Calculated properties

C10H12N2 [P21/c], pressure: 0.5 GPa
functional: r2SCAN+rVV10
hole effective mass (harmonic mean over directions): 1.794 mₑ

K2NiF4-type Ca2GeO4, biaxial ε∥ = +1.5%, (001) plane
functional: DFT-r2SCAN
hole effective mass (harmonic mean over directions): 1.288 mₑ
strain energy Es: 3.816 meV/atom
average in-plane normal stress (+ tensile, − compressive): 3.751 GPa

weberite-type La3NbO7 [Pnma], biaxial ε∥ = +1.2%, (100) plane
functional: DFT-r2SCAN
remark: doubtful
hole effective mass (harmonic mean over directions): 3.139 mₑ

C9H9NO2 [P-1], biaxial ε∥ = -1.2%, (001) plane
functional: r2SCAN+D3(BJ)
remark: doubtful
hole effective mass (harmonic mean over directions): 7.251 mₑ

C9H3Cl2NO2S [C2/c], pressure: 4.5 GPa
functional: rVV10
remark: doubtful
hole effective mass (harmonic mean over directions): 3.642 mₑ

SrTiIrGa [F-43m]
functional: SCAN
hole effective mass (harmonic mean over directions): 0.480 mₑ

NaPb2F5 [I4/mmm]
functional: r2SCAN+rVV10
hole effective mass (harmonic mean over directions): 2.141 mₑ

Ga8P7Sb [I-42m], -1.6% biaxial strain in the (001) plane
functional: TPSS
hole effective mass (harmonic mean over directions): 0.206 mₑ

BaScCuSe3 [Cmcm]
functional: DFT-r2SCAN
hole effective mass (harmonic mean over directions): 0.470 mₑ

Ba3Sc4O9 [R-3]
functional: HLE16
remark: doubtful
hole effective mass (harmonic mean over directions): 1.915 mₑ

HfPt2SSe5 [Cm]
functional: OFR2
hole effective mass (harmonic mean over directions): 1.062 mₑ

CsHgN3O6 [R3]
functional: rSCAN
remark: doubtful
hole effective mass (harmonic mean over directions): 1.327 mₑ